Simulation summary

| compound | space group | system | method | remark | result |
|---|---|---|---|---|---|
| NaPO₃ | R3̄c, no. 167 | -3% biaxial strain in the (0001) plane | r2SCAN | doubtful | E_strain 7.907 meV/atom |
| Al₃YO₆ | C2/m, no. 12 | - | TPSS | - | computed E_gap 4.54 eV |
| Co₃Ru₃MoTa | P4mm, no. 99 | - | r2SCAN | - | ρ 12.13 g/cm³; mean NN distance 2.585 Å; a-axis length 3.735 Å; c 7.427 Å; ⟨d_NN⟩ (Mo site, 12-fold coordination) 2.641 Å |
| BN | P6₃/mmc, no. 194 | started as NiAs type | GFN1-xTB (tight binding) | - | total energy per atom referenced to the wurtzite (B4) structure 1956 meV/atom |
| TiSeTe | - | sheet, on the lattice of MoSeTe | PBEsol | - | mean NN distance 2.587 Å; z_max − z_min of the atomic positions 3.527 Å; ⟨d_NN⟩ (Ti site, 6-fold coordination) 2.635 Å |
| GeSi₁₁ | R3, no. 146 | - | PET-OMat-S (machine-learned potential) | - | formation energy per atom 0.01 eV per atom |
| O3-CoNaO₂ | - | -1.5% uniaxial strain along [0001] | LDA | - | computed E_gap 0.70 eV |
| MoTaO₄ | P4̄2₁m, no. 113 | - | PET-OMat-S (machine-learned potential) | doubtful: it relaxed to a cell whose proportions differ from the given one's by over 8% | atomic volume 12.4 A^3/atom |